Calculated properties

[DD-PBE0 on HSE06 geometries] zinc blende SiGe (F-43m), interstitial Co atom, an ordered alloy, charge 0, spin 3/2, about Td symmetry, nucleus: Co with 4 Si at 2.44 to 2.45 Å and 6 Ge at 2.80 to 2.81 Å, part of the defect and with the most spin (remark: transition-metal guests' couplings missed their lab check; the orbital term is left out, and may be large): ⁵⁹Co Fermi contact coupling constant = 264 MHz, ⁵⁹Co dipolar hyperfine term A_dip (A_∥ = A_iso + 2A_dip) = 0.00 MHz